First-principles data

## o-hafnium oxide (Pca2₁, #29), C–Si defect pair (C_{O}–Si_{Hf}), ground-state configuration in each charge state
HSE results
remark: the supercell may bias an open shell's anisotropy; not checked against measurements
minimum principal component of the elastic dipole tensor, charge state +1, Fermi level at the valence band maximum (positive for expansion): -11.9 eV
median eigenvalue of P_ij for q = +1 and E_F = E_v (positive = lattice expansion): 0.2 eV
elastic dipole tensor, max. principal value (q = +1, E_F at VBM, > 0 for expansion): 8.6 eV